Simulation summary

Within r2SCAN, Ba$_{2}$In$_{2}$O$_{5}$ in I$\bar{4}$2m, tetragonal is found to have a m$_{e}$* of 0.38 m_e.
MnFeRhSi in F$\bar{4}$3m, cubic was studied in r2SCAN, where its absorptive part of the interband relative permittivity at 3 eV equals 17 and its absorptive part of the interband relative permittivity at 5 eV equals 11.
Within r2SCAN, Sc3GeTe2 in Fddd is found to have a Sc 3d orbital occupancy per atom of 1.8, a barycentre of the filled part of the Sc 3d band referenced to the Fermi energy of -2.68 eV, a Ge 4s orbital occupancy per atom of 1.5, a barycentre of the filled part of the Ge 4s band referenced to the Fermi energy of -8.76 eV, a Ge 4p orbital occupancy per atom of 3.5 and a barycentre of the filled part of the Ge 4p band referenced to the Fermi energy of -2.26 eV.
Within r2SCAN, CePdSn in P$\bar{6}$2m, hexagonal is found to have a ρλ along the worst axis of 71.3 ×10⁻¹⁶ Ω m².
Sr$_{3}$Pt$_{4}$Zn$_{4}$ in Immm, orthorhombic was studied in r2SCAN, where its perceptual lightness L* equals 77, its color coordinate a* equals 1, its b* equals 4 and its CIELAB chroma C* equals 4.
CsK$_{3}$Ag$_{2}$Sb$_{2}$ in Pm, monoclinic was studied in r2SCAN+rVV10, where its mean atoms-in-molecules (AIM) charge on Cs equals 0.66 e, its mean atoms-in-molecules (AIM) charge on K equals 0.75 e, its mean atoms-in-molecules (AIM) charge on Ag equals -0.33 e and its mean atoms-in-molecules (AIM) charge on Sb equals -1.13 e.
Within r2SCAN, K$_{3}$YAc$_{2}$O$_{6}$ in C2/m, monoclinic is found to have an atomic volume of 18.7 A^3/atom.
V$_{6}$O$_{11}$F in Pm, monoclinic was studied in r2SCAN+U, where its m$_{e}$* equals 1.80 m_e.
Within r2SCAN, MgNi$_{2}$Zn in Fm$\bar{3}$m, cubic is found to have a C$_{abs}$/V of a small sphere in water (400–700 nm) of 25 μm²/μm³ and a C$_{abs}$/V of a small sphere in water (700–1350 nm) of 5.7 μm²/μm³.
Within r2SCAN+rVV10, KIn$_{4}$Br$_{5}$ in I4/m, tetragonal is found to have an absolute value of eQV_zz/h at the indium nucleus of 17.6 MHz and an In NQR frequency ν$_{NQR}$ (highest line) of 2.93 MHz.
La$_{10}$Ga$_{3}$As$_{3}$ in P$\bar{6}$2m, hexagonal was studied in r2SCAN, where its θ$_{CW}$ equals 15 K.
Within r2SCAN, Co2GeSi in P21 is found to have an atomic volume of 11.2 A^3/atom.
Ti$_{3}$SeBr$_{7}$ in P3, trigonal was studied in r2SCAN+U+rVV10 shifted to the HSE06 gap, where its long-wavelength index of refraction equals 2.23, its electronic contribution to the dielectric constant equals 4.98, its refractive index at 589 nm equals 2.46, its optical anisotropy Δn in the long-wavelength limit equals 0.147, its 589 nm birefringence equals 0.291 and its direct absorption edge (α = 1 μm⁻¹) equals 2.37 eV.
Y$_{3}$Zn$_{4}$Si$_{2}$ in C2/m, monoclinic was studied in r2SCAN, where its unscreened plasma energy of the conduction electrons equals 3.14 eV, its lowest principal unscreened plasma frequency equals 2.19 eV, its lowest volume plasmon energy E$_{p}$ equals 14.38 eV, its −ε$_{1}$/ε$_{2}$ at 633 nm equals 0.08, its total solar absorptance of an opaque surface equals 48 % and its fraction of daylight transmitted by a 10-nm-thick film equals 32 %.
CaMgAsI in R-3m was studied in r2SCAN+rVV10, where its As 4s orbital occupancy per atom equals 1.8, its centre of gravity of the occupied As 4s states with respect to the top of the valence band equals -9.71 eV, its As 4p orbital occupancy per atom equals 5.0, its centre of gravity of the occupied As 4p states with respect to the top of the valence band equals -1.55 eV, its I 5p orbital occupancy per atom equals 5.7 and its centre of gravity of the occupied I 5p states with respect to the top of the valence band equals -2.05 eV.
Within r2SCAN+rVV10, RbLuNiS$_{3}$ in P2$_{1}$/m, monoclinic is found to have a shortest Ni–S distance of 2.24 Å, a shortest Lu–S distance of 2.62 Å and a shortest Rb–S distance of 3.29 Å.
Within r2SCAN, LaAg$_{2}$Sn in Fm$\bar{3}$m, cubic is found to have a B$_{0}$ of 73 GPa.
FrLuF4 in C2/c was studied in r2SCAN, where its m$_{e}$* equals 0.50 m_e.
CuTaS$_{3}$ in P2$_{1}$/m, monoclinic was studied in r2SCAN+rVV10, where its b-axis hole effective mass equals 0.72 m_e, its hole effective mass perpendicular to the bc plane equals 1.1 m_e and its c-axis hole effective mass equals 2.0 m_e.
Li5CuF8 in R-3m was studied in r2SCAN, where its mean atoms-in-molecules (AIM) basin volume for Li equals 2.9 Å³, its mean atoms-in-molecules (AIM) basin volume for Cu equals 6.9 Å³ and its mean atoms-in-molecules (AIM) basin volume for F equals 14.3 Å³.
Within r2SCAN, MgCo$_{3}$P$_{2}$ in C2/m, monoclinic is found to have a reflectivity at 450 nm of 47 %, a reflectivity at 550 nm of 49 %, a reflectivity at 633 nm of 53 % and a reflectivity at 650 nm of 53 %.
Within r2SCAN, Ba3O2(PO4) in Cm is found to have a Ba 5p orbital occupancy per atom of 5.9, a centre of gravity of the occupied Ba 5p states with respect to the top of the valence band of -10.47 eV, a P 3p orbital occupancy per atom of 1.1, a centre of gravity of the occupied P 3p states with respect to the top of the valence band of -5.00 eV, an O 2p orbital occupancy per atom of 5.2 and a centre of gravity of the occupied O 2p states with respect to the top of the valence band of -2.04 eV.
Hg2UF6 in P-31m was studied in r2SCAN+rVV10, where its mean atoms-in-molecules (AIM) charge on Hg equals 0.46 e, its mean atoms-in-molecules (AIM) charge on U equals 3.13 e and its mean atoms-in-molecules (AIM) charge on F equals -0.67 e.
KCaVCl$_{6}$ in P$\bar{3}$1c, trigonal was studied in r2SCAN+U+rVV10, where its absolute value of eQV_zz/h at the calcium nucleus equals 1.27 MHz, its Ca NQR frequency ν$_{NQR}$ (highest line) equals 0.272 MHz, its V$_{zz}$ at the V nucleus equals 7.40 ×10²¹ V/m², its vanadium electric field gradient (EFG) asymmetry parameter equals 0.00, its absolute value of eQV_zz/h at the vanadium nucleus equals 9.31 MHz and its V NQR frequency ν$_{NQR}$ (highest line) equals 1.99 MHz.
Within r2SCAN+rVV10, Tl₃CeBi₂Se₆ in C2/m, #12 is found to have a ΔE$_{hull}$ of 2 meV atom⁻¹, a cohesive energy of 3.59 eV atom⁻¹, a density of 7.59 g/cc and a DFT+SOC formation energy of -0.777 eV atom⁻¹.
Within HSE06, Na$_{2}$PmHoS$_{4}$ in P2/m, monoclinic (remark: 4f levels left out) is found to have a calculated VBM–CBM gap of 3.12 eV.
Ba2Sr5Sb3O2 in I4/mmm was studied in r2SCAN+rVV10, where its V$_{zz}$ at the Ba nucleus equals 4.95 ×10²¹ V/m², its barium electric field gradient (EFG) asymmetry parameter equals 0.00, its absolute value of eQV_zz/h at the barium nucleus equals 28.2 MHz, its Ba NQR frequency ν$_{NQR}$ (highest line) equals 14.1 MHz, its V$_{zz}$ at the O nucleus equals 0.86 ×10²¹ V/m² and its oxygen electric field gradient (EFG) asymmetry parameter equals 0.00.
Within r2SCAN, Rh$_{5}$Si$_{2}$B in Pbam, orthorhombic is found to have a Rh 4d orbital occupancy per atom of 8.3, a barycentre of the filled part of the Rh 4d band referenced to the Fermi energy of -3.12 eV, a Si 3p orbital occupancy per atom of 2.5, a barycentre of the filled part of the Si 3p band referenced to the Fermi energy of -5.00 eV, a B 2p orbital occupancy per atom of 2.3 and a barycentre of the filled part of the B 2p band referenced to the Fermi energy of -4.54 eV.
CsRb$_{4}$KSb$_{2}$ in P$\bar{6}$m2, hexagonal was studied in r2SCAN+rVV10, where its atomic volume equals 48.2 A^3/atom.
Within r2SCAN+rVV10, PdSe$_{8}$Cl$_{2}$ in Pbca, orthorhombic is found to have a mean atoms-in-molecules (AIM) charge on Pd of 0.44 e, a mean atoms-in-molecules (AIM) charge on Se of 0.07 e and a mean atoms-in-molecules (AIM) charge on Cl of -0.51 e.
Within r2SCAN, Ni$_{2}$Pt in Pnma, orthorhombic is found to have an electronic density of states at the Fermi level N(E$_{F}$) of 1.12 per eV per atom.
Within r2SCAN, BaGdO$_{3}$ in R$\bar{3}$c, rhombohedral is found to have a Ba 5p orbital occupancy per atom of 5.9, a barycentre of the filled part of the Ba 5p band referenced to the Fermi energy of -10.74 eV, a Gd 5d orbital occupancy per atom of 1.4, a barycentre of the filled part of the Gd 5d band referenced to the Fermi energy of -2.25 eV, a Gd 4f orbital occupancy per atom of 7.0 and a barycentre of the filled part of the Gd 4f band referenced to the Fermi energy of -2.46 eV.